Simulation summary

We ran ωB97X-D3(BJ) on gaseous TeMe(NHMe) (name: methyl(methylamido)tellurium) and found that its Hirshfeld charge of the tellurium atom is 0.15 e, its methyl ligand Hirshfeld charge q(Me) is -0.05 e and its Hirshfeld charge on the methylamido ligand is -0.10 e.
When gaseous Te(SH)2⁻ (doublet, anion of: bis(sulfanyl)tellurium) is calculated with ωB97X-D3(BJ), the Hirshfeld charge of the tellurium atom is -0.22 e, the Hirshfeld charge per sulfanyl ligand is -0.39 e, the integrated spin density on the Te atom (Hirshfeld partitioning) is 0.62 and the Hirshfeld spin population on each sulfanyl ligand is 0.19.